Calculations on monoclinic Cu2 Ge4 O13 Sc2 (space group P2$_1$/m) with r2SCAN+U yield a maximum local spin magnetic moment μ$_{spin}$ within a sphere of 0.72 μB and an energy difference E$_{non}$-AM − E$_{AM}$ between the most stable non-altermagnetic and altermagnetic orders of -10 meV per magnetic atom.
Calculations on tetragonal Ni2 Si2 Y1 (space group P4/nmm) with r2SCAN yield a ΔE$_f$ of -0.87 eV atom⁻¹.
Calculations on hexagonal Ge1 N2 Sc4 Si1 (space group P$\bar{6}$m2) with r2SCAN yield a shear modulus of 91.2 GPa, an elastic modulus (E) of 223 GPa, a Poisson coefficient of 0.22, a density of 4.22 g/cm3, a K of 132 GPa and an elastic anisotropy (universal index) of 0.03.
Calculations on cubic Cu1 Ga1 Y2 (space group Fm$\bar{3}$m) with r2SCAN yield a Ga 4p orbital occupancy per atom of 2.7 and a mean energy of the filled gallium 4p states measured from the Fermi level of -1.85 eV.
Calculations on Na4WO2N2 (space group P-1) with r2SCAN yield a volume per atom of 15.0 Å³ per atom.
With r2SCAN+rVV10, we obtain for FrGdCdSe3 (space group Cmcm) a formation energy relative to the convex hull of 0.0 meV/atom, a density of 6.28 g/cm3 and a spin-orbit-corrected formation energy per atom of -1.575 eV atom⁻¹.
With r2SCAN+U+rVV10, we obtain for monoclinic Br8 Cs2 Mn3 (space group C2/m) a total magnetic moment per atom of 0.00 μB per atom.
Calculations on trigonal F6 Na2 Np1 (space group P321) with r2SCAN+U yield a magnitude of m$_s$(Np) with SOC of 2.47 μB.
With r2SCAN, we obtain for trigonal At1 Cl4 Li5 (space group P3m1) an electron mass m* in the basal (ab) plane of 0.54 m_e and an electron effective mass along the c axis of 47 m_e.
Calculations on C15 PrOs$_2$ with r2SCAN yield a reflectance at 450 nm of 71 %, a reflectance at 550 nm of 65 %, a reflectance at 633 nm of 74 % and a reflectance at 650 nm of 75 %.
Calculations on monoclinic Ge1 Si2 Te3 Y6 (space group C2/m) with r2SCAN+rVV10 yield a real part of the relative permittivity at 633 nm of 5.8 and an optical dielectric constant (imaginary part, 633 nm) of 11.
With r2SCAN+U+rVV10, we obtain for BaMnSn2Br8 (space group P-1) an avg. Bader vol. (Ba) of 28.5 Å3, an avg. Bader vol. (Mn) of 12.4 Å3, an avg. Bader vol. (Sn) of 25.3 Å3 and an avg. Bader vol. (Br) of 35.4 Å3.
Calculations on CaPdTe (space group P63mc) with r2SCAN yield a volume-normalised absorption cross-section of a small spherical particle in water over 400–700 nm of 10 μm²/μm³ and a volume-normalised absorption cross-section of a small spherical particle in water over 700–1350 nm of 1.4 μm²/μm³.
With r2SCAN, we obtain for monoclinic As1 Ru1 Se1 (space group P2$_1$) a hole effective mass m$_h$* at 14° from [100] of 0.61 m_e, a hole effective mass along b of 1.6 m_e and a hole effective mass m$_h$* at 14° from the (001) normal of 4.5 m_e.
Calculations on rhombohedral Ru4 Ti3 Zn1 (space group R$\bar{3}$m) with r2SCAN yield an ε″ (interband, 0.5 eV) of 94, an ε″ (interband, 0.75 eV) of 34, an ε″ (interband, 1 eV) of 21, an ε″ (interband, 1.25 eV) of 18, an ε″ (interband, 1.5 eV) of 19 and an ε″ (interband, 2 eV) of 34.
Calculations on CaPd4Bi (space group F-43m) with r2SCAN yield an unscreened Drude plasma frequency ħω_p of 3.64 eV, a position of the lowest plasmon resonance of 9.30 eV, a plasmonic quality factor −ε$_1$/ε$_2$ at 633 nm of 0.30, an absorptance averaged over the solar spectrum in the opaque limit of 39 %, a VLT (10 nm film) of 27 % and a mean imaginary part of the interband dielectric function from 800 to 2500 nm of 40.